| crystal | symmetry | system | method | remark | isotropic ⁸⁹Y hyperfine coupling a [MHz] | axial ⁸⁹Y hyperfine coupling b (A∥ = a + 2b) [MHz] |
|---|---|---|---|---|---|---|
| cubic yttrium(III) oxide | Ia3̄ | substitutional Ni impurity at the Y site (Ni_Y), charge 0, spin 1/2, on the Y site with 6 O at a mean 2.28 Å, about Ci symmetry, nucleus: Y with 6 O at 2.20 to 2.35 Å, 4.0 Å from the atom with the most spin, mean of 2 alike | DD-PBE0 on HSE06 geometries | hardly checked against measurements for such a metal; the isotropic part lacks core polarization | -0.92 | -0.24 |